Within r2SCAN, CsRb3Ag2PAs (Pm) is found to have an electron band mass of 0.39 m_0.

Within mTASK, Al5GaNP3As2 (#6) is found to have an electron band mass of 0.28 m_0.

Within PBEsol+D3, a sheet of 2H-tin disulfide (#164) (3 layers) is found to have an electron band mass of 0.37 m_0.

Within TM, Cd8S6TeSe (#6) is found to have an electron band mass of 0.10 m_0.

A sheet of zirconium disulfide (ZrS2) (#166) (1 layer) was studied in LDA, where its electron band mass equals 0.44 m_0.

Bi2SeO6 (#68) was studied in LDA, where its electron band mass equals 0.44 m_0.

BeAg2Cl4 (I-42m) was studied in r2SCAN, where its electron band mass equals 0.41 m_0.

In4Al2P3SbAs2 (#146) was studied in MS0, where its electron band mass equals 0.11 m_0.

A sheet of CdSnSCl2 (Cmcm) (2 layers) was studied in r2SCAN, where its electron band mass equals 0.59 m_0.

Na2HgSnSe4 (#82) was studied in TM, where its electron band mass equals 0.22 m_0.

HfSnO4 (#30) was studied in PBEsol, where its electron band mass equals 0.42 m_0.

Within PBEsol, yttrium oxide (Y2O3) (#12) is found to have an electron band mass of 0.78 m_0.

Within LDA, LuYO4 (#8) (remark: doubtful) is found to have an electron band mass of 1.48 m_0.

AgAlSiTe2Se2 (#5) was studied in LDA, where its electron band mass equals 0.18 m_0.

hafnium trisulfide (HfS3) (#11) was studied in LDA, where its electron band mass equals 0.62 m_0.

Within SG4, BeMg3S4 (#121) is found to have an electron band mass of 0.44 m_0.